Calculated properties

* delafossite PrCuO2: r²SCAN+rVV10 E_form -2.41 eV atom⁻¹